Relaxed structures from a DFT study of these cases:
- a Si dangling bond (backed by three Si) with P in place of the Si near the interface of HfSiO4 on Si(001)
- a Si dangling bond (backed by three Si) near the interface of HfSiO4 on Si(001)

They can include metastable forms and reference structures, such as a clean host or a free molecule. Learned potentials proposed many of the starting structures, and made any amorphous part.

A periodic cell (H3Hf19O88PSi122, charge -2), relaxed in r2SCAN:
233
Lattice="10.8885 0 0 0 10.8885 0 -1.2979 0.0441 32.6726" pbc="T T T"
O 1.211 3.944 0.087
O 3.581 6.817 0.065
O 9.252 1.436 0.152
Si 0.254 5.227 0.489
Si 4.819 5.779 0.456
Si 5.628 10.251 0.47
Si 10.354 0.355 0.714
Si 8.11 2.505 0.655
Si 2.55 7.928 0.747
Si 7.434 8.659 0.658
Si 2.283 2.893 0.784
Si 6.483 1.248 1.791
Si 9.328 4.188 1.76
Si 6.446 6.878 1.819
Si 3.847 4.162 1.936
Si 3.843 9.533 1.876
Si 9.193 9.582 1.914
Si 1.043 1.418 2.075
Si 1.105 6.734 2.09
Si 7.889 5.498 3.116
Si 5.196 2.695 3.18
Si 7.858 0.038 3.311
Si 10.582 2.854 3.32
Si 5.123 8.155 3.309
Si 10.559 8.184 3.252
Si 2.471 10.891 3.257
Si 2.511 5.441 3.417
Si 6.568 4.097 4.532
Si 3.811 1.391 4.607
Si 9.226 1.437 4.64
Si 9.193 6.826 4.597
Si 1.084 9.534 4.604
Si 1.084 4.111 4.718
Si 3.826 6.837 4.738
Si 6.501 9.54 4.652
Si 10.617 0.044 5.944
Si 5.147 0.034 5.986
Si 2.45 2.715 6.006
Si 7.881 2.782 5.985
Si 5.223 5.439 5.971
Si 10.577 5.5 5.984
Si 2.427 8.209 6.016
Si 7.868 8.176 5.99
Si 6.52 1.404 7.33
Si 3.827 4.101 7.326
Si 1.056 6.846 7.349
Si 9.254 9.56 7.308
Si 1.081 1.365 7.368
Si 9.245 4.127 7.365
Si 6.538 6.81 7.383
Si 3.792 9.572 7.375
Si 2.438 0.028 8.74
Si 7.888 0.026 8.654
Si -0.28 2.751 8.703
Si 5.176 2.759 8.687
Si 2.449 5.474 8.651
Si 7.904 5.469 8.745
Si -0.289 8.214 8.684
Si 5.155 8.191 8.711
Si 9.218 1.378 10.042
Si 1.115 4.123 10.041
Si 3.83 1.415 10.056
Si 6.518 4.099 10.086
Si 3.771 6.824 10.058
Si 9.267 6.865 10.074
Si 1.067 9.533 10.078
Si 6.547 9.566 10.056
Si 5.191 0.059 11.399
Si 7.856 2.704 11.423
Si 2.494 2.789 11.391
Si -0.233 5.501 11.384
Si 5.146 5.482 11.407
Si 2.424 8.173 11.435
Si 7.897 8.209 11.421
Si -0.315 10.902 11.381
Si 1.104 1.385 12.637
Si 9.257 4.12 12.655
Si 3.829 9.57 12.716
Si 3.834 4.127 12.829
Si 6.506 6.851 12.756
Si 9.236 9.569 12.814
Si 6.497 1.377 12.881
Si 1.092 6.815 12.858
Si -0.229 2.765 13.91
Si 2.441 0.046 13.989
Si 7.865 5.412 13.993
Si 5.177 8.268 14.098
Si 2.507 5.481 14.218
Si -0.324 8.187 14.175
Si 7.856 10.863 14.226
Si 5.157 2.782 14.258
Si 9.31 1.484 15.296
Si 1.064 4.036 15.4
Si 9.07 6.808 15.415
Si 1.166 9.576 15.407
Si 3.66 1.386 15.495
Si 3.961 6.871 15.538
Si 6.6 4.179 15.566
Si 6.506 9.464 15.68
Si -0.501 5.293 16.546
Si -0.121 0.224 16.596
Si 8.328 3.014 16.774
P 5.587 5.853 16.79
Si 7.254 7.463 16.835
Si 2.769 8.501 16.781
Si 4.893 10.787 16.798
Si 2.016 2.454 16.862
O 9.375 4.205 17.26
O 0.9 1.295 17.419
O 3.843 9.643 17.544
H 9.976 10.358 17.602
O 0.314 6.176 17.652
O 5.351 0.819 18.094
O 8.157 2.088 18.092
O 2.103 8.171 18.261
O 2.391 3.003 18.35
O 7.592 7.491 18.458
Hf 0.577 7.168 19.268
O 3.138 0.643 19.607
Si 4.77 1 19.581
O 9.892 8.557 19.745
O -0.343 0.458 19.819
Hf 3.184 9.404 19.796
Hf 8.815 1.74 19.916
Hf 1.496 2.085 19.901
O 9.793 5.886 19.988
O -0.14 3.255 20.115
O 4.142 7.737 20.11
O 5.077 2.441 20.222
O 4.31 5.045 20.234
O 7.503 0.389 20.283
O 1.921 6.255 20.317
Hf 8.219 7.283 20.306
O 1.257 9.239 20.28
O 5.19 10.535 20.447
O 8.304 3.644 20.459
Si -0.248 9.844 20.468
Si 9.703 4.39 20.699
Si 3.493 6.366 20.721
Si 4.209 3.613 20.977
O 2.674 3.149 21.055
O 7.575 8.979 21.234
Si 6.608 10.36 21.406
O 7.029 6.223 21.636
O 1.361 0.946 21.868
O 3.151 9.754 22.029
O -0.635 9.892 22.038
O 9.318 1.657 22.097
O 9.966 4.732 22.274
O 3.595 6.556 22.31
O 9.273 7.358 22.334
O 4.871 3.877 22.479
O 6.899 0.556 22.633
O 5.724 9.242 22.586
Si 2.644 0.286 22.682
O 3.812 1.344 22.915
Si 7.999 1.66 23.103
Si 9.644 6.03 23.199
Hf 7.328 7.999 23.158
Hf -0.201 0.389 23.277
Hf 6.527 5.044 23.291
Hf 4.101 8.199 23.281
O 7.299 3.095 23.352
O 5.721 6.96 23.869
O 8.233 5.872 24.03
O 2.057 7.988 24.004
O 1.835 10.888 24.078
Hf 4.569 2.675 24.172
O 0.02 6.18 24.176
O 8.879 0.984 24.339
O 7.838 9.117 24.646
Si 1.322 6.815 24.869
O -0.249 10.017 24.935
O 5.676 1.305 25.005
O 5.613 4.382 25.162
O 2.42 5.661 25.209
O 3.959 9.189 25.151
O 3.01 3.115 25.314
Hf 1.732 9.432 25.701
Hf 8.851 10.308 25.776
Si 2.524 4.384 26.201
O 0.946 7.68 26.187
Si 5.902 1.089 26.568
Si 4.511 9.257 26.68
O 7.434 0.662 26.915
O 1.069 4.263 26.937
O -1.065 1.17 26.95
O 5.645 8.161 27.059
O 5.04 10.726 27.059
Hf 5.704 4.413 27.199
O 1.203 10.64 27.188
O 5.619 2.484 27.3
O 3.587 4.606 27.437
O 8.984 9.167 27.398
O 3.147 9.092 27.518
O 7.625 4.704 27.731
Si 0.204 0.768 27.815
O 1.124 2.006 28.404
O 5.188 6.136 28.643
Si 5.799 7.644 28.615
Hf 8.405 1.082 28.673
Hf 0.599 4.092 28.786
O 9.568 3.196 28.883
Si 8.482 8.878 28.898
Si 8.645 4.588 28.984
O 7.387 7.668 28.982
O 3.529 0.837 29.069
O -0.925 5.599 29.062
O -0.588 0.28 29.178
O 7.84 10.251 29.461
Si 2.302 1.688 29.587
O 5.248 3.797 29.556
O 1.619 5.711 29.645
O 4.912 8.561 29.583
Hf 3.684 5.038 29.717
Hf 3.354 9.772 29.691
O 7.173 2.065 29.776
O -1.084 8.494 29.824
O 2.407 3.303 29.893
O 1.621 8.778 29.94
O 7.722 4.541 30.325
Si 6.55 3.387 30.438
Hf 0.182 7.011 30.431
O 1.566 0.673 30.622
Hf 0.188 10.099 30.763
O 3.967 5.389 31.598
O 3.854 10.255 31.577
O -0.944 6.09 31.738
O 6.123 3.181 31.97
H 6.558 8.304 31.957
O 0.399 8.427 32.072
O -1.049 10.799 32.055
H 1.692 2.239 32.36

A periodic cell (H3Hf19O88PSi122, charge -1, net moment 1 μB), relaxed in r2SCAN:
233
Lattice="10.8885 0 0 0 10.8885 0 -1.2979 0.0441 32.6726" pbc="T T T"
O 9.252 1.437 0.147
O 1.213 3.948 0.077
O 3.59 6.822 0.069
Si 4.825 5.78 0.443
Si 0.255 5.231 0.471
Si 5.628 10.254 0.453
Si 8.109 2.508 0.642
Si 7.436 8.661 0.638
Si 10.356 0.355 0.7
Si 2.551 7.932 0.732
Si 2.286 2.894 0.764
Si 9.33 4.191 1.745
Si 6.484 1.249 1.777
Si 6.452 6.882 1.804
Si 3.849 4.162 1.919
Si 3.844 9.538 1.862
Si 9.194 9.582 1.898
Si 1.046 1.421 2.058
Si 1.107 6.738 2.074
Si 7.891 5.5 3.103
Si 2.471 0.006 3.245
Si 5.197 2.697 3.168
Si 10.562 8.185 3.24
Si 7.859 0.038 3.296
Si 10.583 2.855 3.305
Si 5.126 8.161 3.294
Si 2.51 5.441 3.402
Si 6.567 4.1 4.518
Si 3.81 1.395 4.594
Si 9.227 1.438 4.622
Si 9.193 6.828 4.584
Si 1.085 9.537 4.59
Si 6.502 9.543 4.638
Si 1.084 4.112 4.703
Si 3.827 6.84 4.718
Si 10.617 0.045 5.936
Si 5.148 0.036 5.977
Si 2.448 2.72 5.999
Si 7.881 2.783 5.974
Si 5.223 5.443 5.963
Si 10.578 5.501 5.977
Si 2.427 8.21 6.006
Si 7.866 8.179 5.982
Si 6.52 1.406 7.32
Si 3.826 4.106 7.317
Si 1.056 6.848 7.339
Si 9.253 9.563 7.299
Si 1.079 1.369 7.36
Si 9.243 4.128 7.356
Si 6.536 6.813 7.374
Si 3.791 9.574 7.365
Si 2.436 0.029 8.736
Si 7.885 0.029 8.651
Si -0.283 2.753 8.702
Si 5.174 2.761 8.682
Si 2.446 5.477 8.65
Si 7.901 5.47 8.742
Si -0.29 8.216 8.68
Si 5.154 8.194 8.71
Si 9.215 1.38 10.04
Si 1.111 4.126 10.038
Si 3.827 1.417 10.051
Si 6.514 4.101 10.083
Si 3.769 6.828 10.056
Si 9.265 6.865 10.069
Si 1.063 9.536 10.075
Si 6.545 9.57 10.052
Si -0.319 0.016 11.385
Si 5.189 0.063 11.4
Si 7.852 2.707 11.427
Si 2.491 2.791 11.393
Si -0.235 5.502 11.388
Si 5.141 5.482 11.409
Si 2.419 8.176 11.439
Si 7.893 8.209 11.422
Si 1.1 1.388 12.64
Si 9.255 4.121 12.659
Si 3.825 9.576 12.715
Si 3.83 4.13 12.831
Si 6.5 6.851 12.755
Si 9.232 9.57 12.814
Si 6.493 1.379 12.882
Si 1.087 6.817 12.86
Si -0.234 2.765 13.925
Si 2.438 0.05 13.998
Si 7.858 5.415 14.004
Si 5.171 8.267 14.107
Si 2.501 5.481 14.227
Si -0.329 8.186 14.18
Si 7.851 10.864 14.229
Si 5.151 2.784 14.265
Si 9.301 1.479 15.306
Si 1.058 4.04 15.414
Si 9.067 6.81 15.424
Si 1.162 9.572 15.41
Si 3.66 1.388 15.505
Si 3.956 6.867 15.548
Si 6.586 4.186 15.576
Si 6.5 9.471 15.685
Si -0.127 0.215 16.606
Si -0.504 5.301 16.566
Si 8.32 3.013 16.792
P 5.579 5.857 16.804
Si 2.763 8.502 16.806
Si 4.889 10.789 16.814
Si 2.01 2.453 16.879
Si 7.251 7.47 16.853
O 9.365 4.211 17.263
O 0.895 1.29 17.406
O 3.842 9.643 17.542
H 9.978 10.345 17.614
O 0.312 6.19 17.66
O 5.35 0.821 18.103
O 8.157 2.081 18.099
O 2.091 8.182 18.275
O 2.382 2.998 18.363
O 7.589 7.493 18.466
Hf 0.571 7.171 19.291
O 3.135 0.645 19.611
Si 4.768 1.001 19.593
O -0.345 0.458 19.825
O 9.885 8.561 19.753
Hf 3.178 9.411 19.84
Hf 8.813 1.736 19.933
Hf 1.498 2.094 19.937
O 9.793 5.888 19.994
O -0.138 3.26 20.127
O 4.142 7.74 20.105
O 5.076 2.445 20.226
O 4.314 5.048 20.233
O 7.497 0.389 20.29
O 1.924 6.257 20.321
Hf 8.214 7.283 20.325
O 1.248 9.23 20.3
O 8.303 3.645 20.456
Si -0.256 9.845 20.481
O 5.185 10.537 20.458
Si 9.699 4.391 20.707
Si 3.498 6.368 20.724
Si 4.217 3.62 20.986
O 2.679 3.161 21.071
O 7.572 8.98 21.244
Si 6.603 10.361 21.42
O 7.026 6.224 21.642
O 1.363 0.948 21.873
O 3.148 9.756 22.035
O -0.643 9.899 22.049
O 9.315 1.661 22.099
O 9.956 4.733 22.282
O 3.602 6.56 22.31
O 9.272 7.359 22.335
O 4.877 3.881 22.484
O 6.897 0.56 22.641
O 5.721 9.243 22.594
Si 2.645 0.29 22.693
O 3.815 1.347 22.913
Si 7.999 1.664 23.11
Si 9.643 6.034 23.206
Hf 7.328 8.001 23.171
Hf -0.202 0.392 23.29
Hf 6.53 5.043 23.304
Hf 4.107 8.194 23.298
O 7.305 3.101 23.36
O 5.72 6.962 23.882
O 8.232 5.885 24.038
O 2.06 7.991 24.007
O 1.834 10.894 24.085
Hf 4.565 2.677 24.178
O 0.023 6.184 24.176
O 8.883 0.989 24.342
O 7.833 9.126 24.651
Si 1.325 6.817 24.871
O -0.249 10.018 24.941
O 5.667 1.302 25.009
O 5.611 4.382 25.162
O 2.424 5.663 25.206
O 3.959 9.198 25.157
O 3.006 3.114 25.316
Hf 1.732 9.433 25.707
Hf 8.85 10.314 25.782
Si 2.521 4.387 26.199
O 0.95 7.68 26.191
Si 5.9 1.092 26.571
Si 4.514 9.259 26.683
O 7.436 0.673 26.913
O -1.063 1.174 26.946
O 1.065 4.27 26.931
O 5.643 8.157 27.058
O 5.051 10.722 27.071
Hf 5.703 4.416 27.2
O 1.201 10.636 27.198
O 5.616 2.487 27.301
O 3.583 4.608 27.437
O 8.979 9.17 27.398
O 3.15 9.095 27.522
O 7.622 4.709 27.729
Si 0.203 0.773 27.812
O 1.126 2.011 28.396
O 5.186 6.137 28.643
Si 5.796 7.644 28.616
Hf 8.403 1.09 28.671
Hf 0.597 4.093 28.779
O 9.566 3.202 28.881
Si 8.474 8.884 28.898
Si 8.643 4.594 28.98
O 7.383 7.673 28.986
O 3.531 0.84 29.06
O -0.927 5.606 29.057
O -0.591 0.291 29.177
O 7.838 10.259 29.46
Si 2.305 1.692 29.578
O 5.246 3.799 29.551
O 1.617 5.714 29.64
O 4.907 8.562 29.585
Hf 3.68 5.04 29.706
Hf 3.349 9.774 29.673
O 7.172 2.07 29.779
O -1.088 8.502 29.82
O 2.405 3.305 29.89
O 1.615 8.776 29.93
O 7.72 4.548 30.323
Si 6.548 3.393 30.432
Hf 0.177 7.014 30.41
O 1.571 0.67 30.612
Hf 0.189 10.1 30.747
O 3.971 5.39 31.592
O 3.852 10.26 31.567
O -0.948 6.097 31.729
H 6.564 8.304 31.941
O 6.12 3.189 31.966
O -1.045 10.798 32.049
O 0.4 8.427 32.063
H 1.694 2.237 32.344

A periodic cell (H3Hf19O88PSi122), relaxed in r2SCAN:
233
Lattice="10.8885 0 0 0 10.8885 0 -1.2979 0.0441 32.6726" pbc="T T T"
O 9.25 1.435 0.141
O 1.209 3.943 0.066
O 3.596 6.821 0.07
Si 4.83 5.778 0.43
Si 5.63 10.252 0.441
Si 0.255 5.23 0.454
Si 8.108 2.507 0.629
Si 7.437 8.658 0.621
Si 10.355 0.353 0.687
Si 2.285 2.89 0.747
Si 2.553 7.931 0.721
Si 9.331 4.189 1.73
Si 6.484 1.246 1.763
Si 6.455 6.88 1.789
Si 3.85 4.157 1.901
Si 3.845 9.537 1.85
Si 9.194 9.576 1.881
Si 1.045 1.419 2.044
Si 1.108 6.734 2.059
Si 7.891 5.496 3.086
Si 2.47 0.004 3.229
Si 5.195 2.693 3.151
Si 10.562 8.179 3.222
Si 7.859 0.032 3.278
Si 10.582 2.853 3.289
Si 5.128 8.158 3.278
Si 2.51 5.435 3.384
Si 6.566 4.095 4.499
Si 3.809 1.393 4.577
Si 9.227 1.432 4.602
Si 9.193 6.824 4.566
Si 1.084 9.532 4.571
Si 6.502 9.539 4.62
Si 1.083 4.109 4.685
Si 3.827 6.835 4.697
Si 10.616 0.04 5.92
Si 5.222 5.438 5.946
Si 5.147 0.031 5.961
Si 2.446 2.717 5.984
Si 7.879 2.777 5.955
Si 10.578 5.495 5.962
Si 2.427 8.204 5.988
Si 7.865 8.175 5.967
Si 1.077 1.363 7.343
Si 6.518 1.401 7.302
Si 3.825 4.103 7.301
Si 9.241 4.121 7.338
Si 1.055 6.843 7.322
Si 3.79 9.567 7.346
Si 9.252 9.559 7.282
Si 6.534 6.808 7.357
Si 7.883 0.024 8.64
Si 2.444 5.473 8.642
Si 2.433 0.022 8.724
Si -0.285 2.747 8.691
Si 5.172 2.755 8.671
Si 7.897 5.463 8.73
Si -0.291 8.21 8.669
Si 5.153 8.188 8.699
Si 3.825 1.409 10.039
Si 9.213 1.373 10.03
Si 1.108 4.12 10.026
Si 3.768 6.823 10.047
Si 6.542 9.565 10.04
Si 6.511 4.095 10.072
Si 9.264 6.857 10.056
Si 1.061 9.531 10.064
Si 5.187 0.058 11.398
Si 7.849 2.701 11.427
Si 2.489 2.784 11.392
Si -0.238 5.495 11.386
Si 5.137 5.475 11.408
Si 2.416 8.171 11.439
Si 7.891 8.201 11.418
Si -0.32 10.898 11.384
Si 1.097 1.384 12.64
Si 9.253 4.114 12.66
Si 3.823 9.573 12.715
Si 3.827 4.125 12.831
Si 6.495 6.843 12.751
Si 9.23 9.562 12.811
Si 6.49 1.371 12.879
Si 1.082 6.811 12.857
Si -0.237 2.759 13.941
Si 2.437 0.046 14.011
Si 7.854 5.41 14.02
Si 5.168 8.257 14.119
Si 2.496 5.474 14.238
Si -0.331 8.178 14.184
Si 7.847 10.857 14.232
Si 5.148 2.779 14.272
Si 9.296 1.466 15.315
Si 1.055 4.038 15.43
Si 9.068 6.805 15.435
Si 1.16 9.557 15.413
Si 3.664 1.385 15.516
Si 6.575 4.182 15.59
Si 3.953 6.854 15.561
Si 6.499 9.471 15.692
Si -0.133 0.198 16.617
Si -0.504 5.303 16.59
Si 8.318 3.005 16.813
P 5.577 5.855 16.821
Si 2.76 8.496 16.832
Si 4.89 10.786 16.83
Si 2.008 2.444 16.897
Si 7.253 7.472 16.873
O 9.358 4.21 17.267
O 0.895 1.274 17.389
O 3.846 9.636 17.535
H 9.975 10.329 17.626
O 0.315 6.196 17.669
O 5.352 0.815 18.113
O 8.169 2.062 18.106
O 2.077 8.193 18.288
O 2.372 2.987 18.376
O 7.591 7.489 18.475
Hf 0.569 7.169 19.317
O 3.137 0.642 19.617
Si 4.77 0.998 19.607
O -0.339 0.45 19.833
O 9.884 8.56 19.762
Hf 3.178 9.413 19.891
Hf 8.819 1.725 19.956
Hf 1.505 2.099 19.98
O 9.797 5.883 20.001
O -0.131 3.259 20.141
O 4.147 7.737 20.09
O 5.08 2.444 20.229
O 4.327 5.046 20.233
O 7.495 0.384 20.299
O 1.936 6.253 20.323
Hf 8.215 7.278 20.348
O 1.244 9.213 20.328
O 8.307 3.639 20.454
Si -0.257 9.84 20.499
O 5.185 10.534 20.472
Si 9.7 4.387 20.718
Si 3.512 6.367 20.723
Si 4.232 3.623 20.996
O 2.691 3.17 21.089
O 7.575 8.978 21.257
Si 6.605 10.357 21.437
O 7.03 6.22 21.65
O 1.372 0.945 21.883
O 3.151 9.754 22.048
O 9.319 1.658 22.104
O -0.645 9.9 22.064
O 9.953 4.73 22.292
O 3.616 6.565 22.307
O 9.278 7.356 22.335
O 4.892 3.881 22.491
O 5.723 9.241 22.605
Si 2.653 0.291 22.71
O 6.903 0.562 22.651
O 3.824 1.345 22.914
Si 8.007 1.663 23.12
Si 9.649 6.034 23.215
Hf 7.334 7.999 23.188
Hf -0.196 0.389 23.31
Hf 6.539 5.036 23.323
Hf 4.119 8.185 23.32
O 7.323 3.104 23.367
O 5.727 6.961 23.897
O 8.238 5.896 24.047
O 2.07 7.99 24.015
O 1.839 10.896 24.098
Hf 4.565 2.677 24.188
O 0.03 6.187 24.179
O 8.893 0.989 24.349
O 7.836 9.132 24.656
Si 1.334 6.815 24.876
O 5.673 1.306 25.012
O -0.243 10.015 24.951
O 5.614 4.38 25.163
O 2.433 5.659 25.203
O 3.964 9.203 25.164
O 3.006 3.109 25.323
Hf 1.738 9.428 25.721
Hf 8.854 10.314 25.793
Si 2.524 4.386 26.201
O 0.961 7.674 26.199
Si 5.906 1.095 26.575
Si 4.524 9.264 26.688
O 7.441 0.673 26.916
O -1.059 1.174 26.947
O 1.065 4.274 26.929
O 5.653 8.165 27.063
O 5.053 10.729 27.075
Hf 5.708 4.42 27.206
O 1.202 10.627 27.212
O 5.625 2.491 27.304
O 3.585 4.608 27.439
O 8.979 9.166 27.403
O 3.158 9.096 27.525
O 7.625 4.716 27.731
Si 0.206 0.775 27.815
O 1.131 2.014 28.392
O 5.186 6.142 28.641
Si 5.8 7.649 28.62
Hf 8.405 1.095 28.673
Hf 0.599 4.095 28.776
O 9.569 3.208 28.881
Si 8.473 8.888 28.903
Si 8.646 4.601 28.981
O 7.384 7.675 28.998
O 3.539 0.843 29.058
O -0.922 5.612 29.056
O -0.591 0.3 29.181
O 5.251 3.806 29.544
O 7.84 10.265 29.463
Si 2.311 1.695 29.573
O 1.621 5.717 29.636
O 4.908 8.565 29.588
Hf 3.681 5.044 29.695
Hf 3.349 9.776 29.662
O 7.175 2.074 29.784
O -1.086 8.508 29.82
O 2.408 3.308 29.889
O 1.616 8.774 29.924
O 7.724 4.553 30.325
Si 6.55 3.4 30.427
Hf 0.18 7.017 30.395
O 1.576 0.67 30.605
Hf 0.195 10.102 30.738
O 3.978 5.39 31.585
O 3.85 10.263 31.563
O -0.946 6.102 31.721
H 6.564 8.299 31.924
O 6.117 3.195 31.962
O -1.039 10.796 32.045
O 0.405 8.428 32.058
H 1.69 2.227 32.33

A periodic cell (H3Hf19O88PSi122), relaxed in HSE06:
233
Lattice="10.8885 0 0 0 10.8885 0 -1.2979 0.0441 32.6726" pbc="T T T"
O 1.199 3.941 0.107
O 3.598 6.82 0.104
O 9.254 1.429 0.17
Si 4.827 5.774 0.448
Si 0.25 5.23 0.48
Si 5.624 10.25 0.465
Si 8.112 2.502 0.643
Si 10.354 0.346 0.714
Si 2.551 7.928 0.737
Si 7.429 8.661 0.654
Si 2.279 2.89 0.775
Si 9.329 4.185 1.749
Si 6.485 1.243 1.778
Si 6.452 6.876 1.808
Si 3.848 4.157 1.922
Si 3.843 9.531 1.871
Si 9.188 9.577 1.909
Si 1.043 1.416 2.068
Si 1.105 6.735 2.078
Si 7.891 5.495 3.101
Si 5.196 2.691 3.164
Si 10.559 8.179 3.241
Si 2.472 10.889 3.247
Si 7.855 0.035 3.297
Si 10.58 2.852 3.305
Si 5.126 8.154 3.292
Si 2.51 5.436 3.4
Si 6.567 4.093 4.51
Si 3.811 1.391 4.588
Si 9.226 1.433 4.617
Si 9.192 6.821 4.579
Si 1.084 9.531 4.584
Si 6.5 9.537 4.632
Si 1.083 4.108 4.697
Si 3.826 6.834 4.712
Si 10.617 0.04 5.927
Si 5.148 0.029 5.969
Si 2.447 2.715 5.991
Si 7.88 2.778 5.966
Si 5.224 5.437 5.953
Si 10.578 5.495 5.97
Si 2.427 8.204 5.998
Si 7.865 8.173 5.975
Si 1.078 1.362 7.347
Si 6.519 1.4 7.307
Si 3.827 4.101 7.304
Si 9.243 4.121 7.344
Si 1.056 6.842 7.327
Si 9.253 9.558 7.285
Si 6.535 6.807 7.362
Si 3.791 9.567 7.352
Si 7.886 0.024 8.639
Si 2.447 5.472 8.64
Si 2.435 0.022 8.726
Si -0.283 2.746 8.691
Si 5.174 2.755 8.671
Si 7.899 5.463 8.732
Si -0.289 8.21 8.669
Si 5.155 8.188 8.7
Si 3.827 1.41 10.035
Si 9.216 1.373 10.027
Si 1.112 4.118 10.021
Si 3.77 6.822 10.043
Si 6.546 9.565 10.036
Si 6.513 4.094 10.07
Si 9.268 6.857 10.052
Si 1.063 9.531 10.062
Si 5.191 0.059 11.388
Si 7.852 2.699 11.42
Si 2.493 2.785 11.386
Si -0.233 5.495 11.376
Si 5.141 5.475 11.399
Si 2.419 8.171 11.432
Si 7.895 8.202 11.41
Si -0.318 10.899 11.378
Si 1.101 1.384 12.631
Si 9.258 4.115 12.646
Si 6.499 6.843 12.739
Si 3.828 9.574 12.701
Si 3.833 4.125 12.821
Si 1.087 6.807 12.845
Si 9.232 9.562 12.8
Si 6.492 1.371 12.869
Si -0.235 2.761 13.926
Si 2.446 0.048 13.995
Si 7.858 5.411 14.002
Si 5.175 8.259 14.102
Si 2.504 5.475 14.224
Si -0.327 8.175 14.164
Si 7.845 10.854 14.218
Si 5.154 2.782 14.259
Si 9.292 1.467 15.293
Si 1.06 4.04 15.411
Si 9.07 6.806 15.413
Si 1.167 9.552 15.384
Si 3.671 1.389 15.5
Si 3.964 6.859 15.54
Si 6.584 4.186 15.571
Si 6.499 9.468 15.678
Si -0.13 0.192 16.574
Si -0.5 5.306 16.566
Si 8.324 3.005 16.795
P 5.587 5.859 16.794
Si 2.767 8.5 16.812
Si 4.891 10.787 16.818
Si 2.006 2.438 16.873
Si 7.261 7.47 16.855
O 9.364 4.209 17.231
O 0.901 1.262 17.331
O 3.843 9.642 17.516
H 9.989 10.329 17.594
O 0.304 6.198 17.653
O 5.349 0.81 18.104
O 8.18 2.078 18.097
O 2.083 8.194 18.264
O 2.351 2.971 18.357
O 7.604 7.485 18.455
Hf 0.581 7.17 19.294
O 3.147 0.649 19.615
Si 4.778 1.002 19.6
O -0.343 0.449 19.819
O 9.896 8.558 19.752
Hf 8.82 1.73 19.948
Hf 3.186 9.42 19.88
Hf 1.52 2.111 19.985
O 9.807 5.886 19.997
O -0.123 3.26 20.145
O 4.149 7.744 20.067
O 5.083 2.451 20.216
O 4.34 5.056 20.234
O 7.492 0.396 20.297
O 1.949 6.26 20.3
Hf 8.223 7.282 20.333
O 1.252 9.22 20.301
O 8.323 3.645 20.45
Si -0.248 9.842 20.483
O 5.189 10.542 20.467
Si 9.713 4.393 20.715
Si 3.519 6.379 20.709
Si 4.246 3.632 20.99
O 2.707 3.184 21.082
O 7.575 8.98 21.243
Si 6.611 10.361 21.43
O 7.048 6.228 21.648
O 1.377 0.952 21.877
O 3.155 9.763 22.041
O -0.628 9.901 22.045
O 9.319 1.653 22.099
O 9.963 4.739 22.285
O 3.619 6.595 22.288
O 9.282 7.36 22.324
O 4.903 3.881 22.486
O 6.912 0.557 22.649
O 5.731 9.244 22.599
Si 2.652 0.295 22.705
O 3.812 1.353 22.926
Si 8.011 1.661 23.117
Si 9.656 6.043 23.203
Hf 7.342 8.001 23.174
Hf -0.197 0.386 23.299
Hf 6.554 5.036 23.317
Hf 4.127 8.193 23.323
O 7.331 3.101 23.361
O 5.735 6.961 23.88
O 8.248 5.901 24.037
O 2.083 7.987 24.026
O 1.831 10.893 24.084
Hf 4.56 2.688 24.189
O 0.036 6.197 24.165
O 8.9 0.988 24.343
O 7.854 9.121 24.65
Si 1.332 6.819 24.879
O -0.246 10.025 24.945
O 5.662 1.32 25.017
O 5.622 4.383 25.158
O 2.42 5.662 25.22
O 3.956 9.208 25.176
O 3.007 3.124 25.326
Hf 1.729 9.435 25.716
Hf 8.85 10.311 25.792
Si 2.521 4.388 26.212
O 0.947 7.683 26.19
Si 5.902 1.102 26.575
Si 4.507 9.279 26.702
O 7.431 0.666 26.914
O 1.071 4.264 26.944
O 9.815 1.169 26.962
O 5.629 8.176 27.078
O 5.04 10.744 27.075
Hf 5.708 4.425 27.205
O 1.188 10.641 27.199
O 5.637 2.499 27.304
O 3.589 4.609 27.444
O 8.972 9.174 27.411
O 3.144 9.116 27.536
O 7.622 4.721 27.738
Si 0.195 0.771 27.824
O 1.115 2.007 28.41
O 5.177 6.142 28.645
Si 5.782 7.652 28.629
Hf 8.396 1.091 28.675
Hf 0.59 4.09 28.785
O 9.56 3.206 28.881
Si 8.464 8.89 28.908
Si 8.639 4.593 28.986
O 7.366 7.687 28.999
O 3.518 0.837 29.085
O -0.929 5.6 29.072
O -0.599 0.294 29.188
O 7.838 10.264 29.471
Si 2.29 1.689 29.591
O 5.25 3.81 29.562
O 4.887 8.557 29.6
Hf 3.676 5.036 29.711
O 1.608 5.709 29.652
Hf 3.338 9.775 29.69
O 7.173 2.074 29.786
O -1.099 8.5 29.83
O 2.395 3.302 29.893
O 1.6 8.783 29.939
O 7.721 4.546 30.329
Si 6.551 3.395 30.436
Hf 0.165 7.009 30.411
O 1.557 0.67 30.624
Hf 0.176 10.096 30.753
O 3.961 5.385 31.601
O 3.844 10.26 31.589
O -0.945 6.093 31.745
O 6.13 3.186 31.973
H 6.562 8.306 31.96
O 0.408 8.417 32.068
O -1.043 10.778 32.077
H 1.675 2.234 32.348
